DFT results

r²SCAN ΔSCF run on low-density a-InGaZnO4 model with ρ = 4.75 g·cm⁻³, Ga atom (neighbours O at 1.85, 1.85 and 1.88 Å; H at 1.64 Å; nearest metal Ga at 3.03 Å; 1.64 Å from the defect) at an O vacancy holding two H (charge +2; as one H on metal and a hydroxyl; the missing O was bonded to 1 In, 1 Ga and 1 Zn; nearest metals Ga at 1.8 Å, In at 2.1 Å, Zn at 2.6 Å, Ga at 3.1 Å and Zn at 3.8 Å) (remark: not checked against measurements; a learned potential made the glass; without the cell's charged background, about 0.2 eV higher per unit of positive charge) finished: E_B(Ga 2p) − ⟨E_B(Ga 2p, defect-free film)⟩ = 0.97 eV